Crystal & Space group & Method & Result \\
\hline
Sr$_2$LaInSe$_5$ & Cmc2$_1$ & r2SCAN+rVV10 & ratio of bulk modulus to shear modulus 1.93; P-wave velocity V$_P$ 3.59 km/s; transverse acoustic velocity 1.99 km/s; Debye velocity 2.22 km/s; Θ$_D$ 216 K; lower limit of lattice thermal conductivity 0.45 W m⁻¹ K⁻¹ \\
LaMg$_6$Zn$_6$ & Immm & r²SCAN & absorption cross section per unit volume of a small sphere in water from 400 to 700 nm 10 μm²/μm³; absorption cross section per unit volume of a small sphere in water from 700 to 1350 nm 2.6 μm²/μm³ \\